First-principles data

We ran r²SCAN+rVV10 on rev-vdW-DF2 geometries on an ordered monolayer of the silanetriol C10H7F17O3Si (O-H* + R-Si(OH)3 → O-Si(OH)2R* + H2O, R = 1H,1H,2H,2H-perfluorodecyl) on hydroxylated wurtzite ZnO(0001), with 5.6 bridging OH per nm² (surface density 3.7 molecules per nm², 2 in each cell) (remark: this kind of calculation missed its lab check; the polar slab has an unscreened field; such changes were mostly too negative; the silanes aren't cross-linked; protons moved, so the layer isn't quite the equation's product; includes a rearrangement of the surface) and found that its change in work function after coating, taken as the vacuum-level step with band bending neglected is 4.33 eV.
We ran rev-vdW-DF2 on an ordered monolayer of the phosphonic acid C6H7O3P (R-PO(OH)2 → RPO3* + H2, R = phenyl) on pristine Al(111) (surface density 4.84 molecules per nm², 2 in each cell) (remark: this kind of calculation missed its lab check; such changes were mostly too negative; a thicker slab binds a little more weakly; the molecules pull a cation off the surface, and may etch it) and found that its overlayer-induced change in work function ΔW is -1.79 eV.
When an ordered monolayer of the thiol C11H25NS (R-SH → RS* + ½ H2, R = 11-aminoundecyl) on pristine Cu(100) (surface density 3.94 molecules per nm², 1 in each cell) is calculated with optB88-vdW on rev-vdW-DF2 geometries (remark: this kind of calculation missed its lab check; without the metal adatoms that real thiolates bind; such changes were mostly too negative; noisy by about 0.05 eV), the overlayer-induced change in work function ΔW is -2.49 eV.
We ran rev-vdW-DF2 on an ordered monolayer of the amine C4H11N (R-NH2 → RNH2*, R = butyl) on pristine Ag(111) (surface density 3.97 molecules per nm², 2 in each cell) (remark: this kind of calculation missed its lab check; such changes were mostly too negative; not every molecule is bonded to the surface) and found that its overlayer-induced change in work function ΔW is -1.57 eV.
We ran r²SCAN+rVV10 on rev-vdW-DF2 geometries on an ordered monolayer of the thiol C2H6S (R-SH → RS* + H*, R = ethyl, H* on a surface anion) on adsorbate-free rutile-type TiO2(110) (surface density 3.49 molecules per nm², 2 in each cell) (remark: this kind of calculation missed its lab check; sensitive to the slab's thickness; such changes were mostly too negative; protons moved, so the layer isn't quite the equation's product) and found that its change in work function after coating, taken as the vacuum-level step with band bending neglected is -1.28 eV.
We ran BEEF-vdW on rev-vdW-DF2 geometries on an ordered monolayer of the thiol C12H10S (R-SH → RS* + ½ H2, R = biphenyl-4-yl) on adsorbate-free NiAl(110) (surface density 3.46 molecules per nm², 2 in each cell) (remark: this kind of calculation missed its lab check; such changes were mostly too negative) and found that its overlayer-induced change in work function ΔW is -1.10 eV.
We ran optB88-vdW on rev-vdW-DF2 geometries on an ordered monolayer of the carboxylic acid C19H38O2 (R-COOH → RCOO* + H*, R = octadecyl, H* on a surface anion) on bare α-Al2O3(1-102) (4.11 molecules per nm², 1 per cell) (remark: this kind of calculation missed its lab check; such changes were mostly too negative) and found that its change in work function after coating, taken as the vacuum-level step with band bending neglected is -1.38 eV.
We ran BEEF-vdW on rev-vdW-DF2 geometries on an ordered monolayer of the phosphonic acid C6H2F5O3P (R-PO(OH)2 → RPO3H* + H*, R = pentafluorophenyl, H* on a surface anion) on adsorbate-free rutile-type SnO2(110) (surface density 3.11 molecules per nm², 2 in each cell) (remark: this kind of calculation missed its lab check; sensitive to the slab's thickness; such changes were mostly too negative; protons moved, so the layer isn't quite the equation's product) and found that its change in work function after coating, taken as the vacuum-level step with band bending neglected is 0.02 eV.
We ran optB88-vdW on rev-vdW-DF2 geometries on an ordered monolayer of the alkyne C12H5F17 (R-C≡CH → RCC* + ½ H2, R = 1H,1H,2H,2H-perfluorodecyl) on pristine Rh(111) (surface density 2.3 molecules per nm², 1 in each cell) (remark: this kind of calculation missed its lab check; such changes were mostly too negative; noisy by about 0.05 eV) and found that its overlayer-induced change in work function ΔW is -0.02 eV.
We ran optB88-vdW on rev-vdW-DF2 geometries on an ordered monolayer of the sulfonic acid C8H18O3S (R-SO3H → RSO3* + ½ H2, R = octyl) on pristine Ta(110) (surface density 4.35 molecules per nm², 1 in each cell) (remark: this kind of calculation missed its lab check; such changes were mostly too negative; noisy by about 0.05 eV; its size may be too small, as electrons can leak through the layer) and found that its overlayer-induced change in work function ΔW is -3.41 eV.
We ran rev-vdW-DF2 on an ordered monolayer of the thiol C6H6S (R-SH → RS* + ½ H2, R = phenyl) on pristine Ru(0001) (surface density 3.97 molecules per nm², 2 in each cell) (remark: this kind of calculation missed its lab check; such changes were mostly too negative; a ring has leant over, and binds through its carbons) and found that its overlayer-induced change in work function ΔW is -1.89 eV.
When an ordered monolayer of the phosphonic acid C11H26NO3P (R-PO(OH)2 → RPO3H* + H*, R = 11-aminoundecyl, H* on a surface anion) on adsorbate-free AlN(10-10) (surface density 2.59 molecules per nm², 2 in each cell) is calculated with rev-vdW-DF2 (remark: this kind of calculation missed its lab check; such changes were mostly too negative; protons moved, so the layer isn't quite the equation's product), the change in work function after coating, taken as the vacuum-level step with band bending neglected is 0.83 eV.
We ran rev-vdW-DF2 on an ordered monolayer of the carboxylic acid C11H5F17O2 (R-COOH → RCOO* + ½ H2, R = 1H,1H,2H,2H-perfluorodecyl) on pristine Au(111) (surface density 3.43 molecules per nm², 1 in each cell) (remark: this kind of calculation missed its lab check; such changes were mostly too negative; without the herringbone reconstruction) and found that its overlayer-induced change in work function ΔW is 1.04 eV.
When an ordered monolayer of the carboxylic acid C12H24O2 (R-COOH → RCOO* + ½ H2, R = undecyl) on pristine Ir(111) (surface density 4.49 molecules per nm², 2 in each cell) is calculated with r²SCAN+rVV10 on rev-vdW-DF2 geometries (remark: this kind of calculation missed its lab check; such changes were mostly too negative), the overlayer-induced change in work function ΔW is -2.02 eV.
We ran BEEF-vdW on rev-vdW-DF2 geometries on an ordered monolayer of the sulfonic acid C18H38O3S (R-SO3H → RSO3* + H*, R = octadecyl, H* on a surface anion) on bare rutile GeO2(110) (2.8 molecules per nm², 1 per cell) (remark: this kind of calculation missed its lab check; sensitive to the slab's thickness; such changes were mostly too negative) and found that its change in work function after coating, taken as the vacuum-level step with band bending neglected is -1.85 eV.
When an ordered monolayer of the amine C10H6F17N (R-NH2 → RNH2*, R = 1H,1H,2H,2H-perfluorodecyl) on pristine Ni(111) (surface density 2.4 molecules per nm², 1 in each cell) is calculated with r²SCAN+rVV10 on rev-vdW-DF2 geometries (remark: this kind of calculation missed its lab check; such changes were mostly too negative), the overlayer-induced change in work function ΔW is -1.09 eV.